First-principles data

compound & case & functional & remark & result \\
\hline
reaction RhCp(CO)* → Rh(CO)* + (Cp)* on Rh(111) & - & harmonic transition-state theory on optB88-vdW//rev-vdW-DF2 & the same calculation in rev-vdW-DF2 missed its lab check on barriers; an adsorbate's ring lies on the surface, and has nearly left its metal; DFT didn't follow the whole path & log10 of the forward rate coefficient in s⁻¹ at 200 °C 6.6; log10 of the forward rate coefficient in s⁻¹ at 300 °C 7.8; log10 of the forward rate coefficient in s⁻¹ at 400 °C 8.6 \\
the reaction Hf(N(CH3)2)(NH3)(Cp)* → Hf(NH3)(Cp)* + N(CH3)2* on Hf/N-terminated HfN(100) & - & harmonic transition-state theory on rev-vdW-DF2 & this method missed its lab check on barriers & log10 of the forward rate coefficient in s⁻¹ at 200 °C 2.6; log10 of the forward rate coefficient in s⁻¹ at 300 °C 4.6; log10 of the forward rate coefficient in s⁻¹ at 400 °C 6.0; 300 °C reverse rate constant per site at unit coverages, log10(k/s⁻¹) 6.4 \\
reaction Mo(acac)3* + O* → Mo(CH3C(O)CC(CH3)O)(acac)2* + OH* on Mo(110) precovered with 6.8 O per nm² & 1.75 nm² cell, acac: acetylacetonate & harmonic transition-state theory on r²SCAN+rVV10//rev-vdW-DF2 & the same calculation in rev-vdW-DF2 missed its lab check on clean surfaces' barriers; close to its periodic image, so may depend on the cell's size; may be too fast, as any rise to the separated fragments isn't counted & log10 of the forward reaction rate per site in s⁻¹ at unit coverages and 200 °C -8.7; log10 of the forward reaction rate per site in s⁻¹ at unit coverages and 300 °C -4.7; log10 of the forward reaction rate per site in s⁻¹ at unit coverages and 400 °C -1.8 \\
reaction IrO(MeCp)* → IrO* + (MeCp)* on Ir(111) & - & harmonic transition-state theory on rev-vdW-DF2 & this method missed its lab check on barriers; an adsorbate's ring lies on the surface, and has nearly left its metal; the path may rise further; only an estimate, as no saddle converged & log10 of the forward rate coefficient in s⁻¹ at 200 °C 2.8; log10 of the forward rate coefficient in s⁻¹ at 300 °C 4.9; log10 of the forward rate coefficient in s⁻¹ at 400 °C 6.3 \\
reaction SiH$_{3}$N(CH$_{3}$)$_{2}$* → SiH$_{2}$N(CH$_{3}$)$_{2}$* + H* on Si-terminated tetragonal MoSi$_{2}$(112) precovered with 1.8 C$_{6}$H$_{6}$ per nm² & slab cell with a surface area of 1.65 nm² & harmonic transition-state theory on r²SCAN+rVV10//rev-vdW-DF2 & the same calculation in rev-vdW-DF2 missed its lab check on clean surfaces' barriers; an adsorbed state may be short-lived; the barrier may be too high, as the path starts above the reactants' lowest state; may be too fast, as any rise to the separated fragments isn't counted & log10 of the forward rate coefficient in s⁻¹ at 200 °C 6.4; log10 of the forward rate coefficient in s⁻¹ at 300 °C 7.7; log10 of the forward rate coefficient in s⁻¹ at 400 °C 8.6 \\
the reaction Ru(PhEt)(chd)* → Ru(PhEt)* + chd* on Ru(0001) precovered with 7.5 O per nm² & 1.59 nm² cell, PhEt: ethylbenzene, chd: 1,3-cyclohexadiene & harmonic transition-state theory on r²SCAN+rVV10//rev-vdW-DF2 & the same calculation in rev-vdW-DF2 missed its lab check on clean surfaces' barriers; the path may rise further; only an estimate, as no saddle converged; may be too fast, as any rise to the separated fragments isn't counted & log10 of the forward rate coefficient in s⁻¹ at 200 °C -2.5; log10 of the forward rate coefficient in s⁻¹ at 300 °C 0.1; log10 of the forward rate coefficient in s⁻¹ at 400 °C 1.9 \\
Co(CH$_{2}$CHCH$_{2}$)(CO)$_{3}$(ads) → Co(CO)$_{3}$(ads) + CH$_{2}$CHCH$_{2}$(ads) on CoSi$_{2}$(111) (Si termination, I precoverage 6.1 nm⁻²) & slab cell with a surface area of 1.49 nm² & harmonic transition-state theory on r²SCAN+rVV10//rev-vdW-DF2 & the same calculation in rev-vdW-DF2 missed its lab check on clean surfaces' barriers; the barrier may be far too high, as the path may not begin at the reactant's lowest pose; the layer rearranges into a higher form than its reference, and a lower one may exist; the search may have missed a lower arrangement of the layer; a lower path may have been missed; may be too fast, as any rise to the separated fragments isn't counted & log10 of the forward rate coefficient in s⁻¹ at 200 °C -2.2; log10 of the forward rate coefficient in s⁻¹ at 300 °C 0.2; log10 of the forward rate coefficient in s⁻¹ at 400 °C 1.9; log10 of the reactive sticking probability at 300 °C, assuming no blocking by the layer -12.9 \\
H loss from CH$_{4}$* to give CH$_{3}$* and H* on the Si-terminated (10-12) facet of NbSi$_{2}$ already carrying 3.9 Cl adatoms per nm² & slab cell with a surface area of 1.53 nm² & harmonic transition-state theory on r²SCAN+rVV10//rev-vdW-DF2 & the same calculation in rev-vdW-DF2 missed its lab check on clean surfaces' barriers & log10 of the forward rate coefficient in s⁻¹ at 200 °C -4.9; log10 of the forward rate coefficient in s⁻¹ at 300 °C -2.4; log10 of the forward rate coefficient in s⁻¹ at 400 °C -0.6; 300 °C reverse rate constant per site at unit coverages, log10(k/s⁻¹) -2.0; log10 of the reactive sticking probability at 300 °C, assuming no blocking by the layer -13.7 \\